Calculated properties

DFT (r2SCAN) run on Ge3NbN5 in P-3m1 finished: daylight transmittance at a film thickness of 200 nm = 7 %, plasmonic quality factor −ε_1/ε_2 at 555 nm = 0.00, R(555 nm) = 26 %, absolute reflectance anisotropy between polarizations at 555 nm = 0 points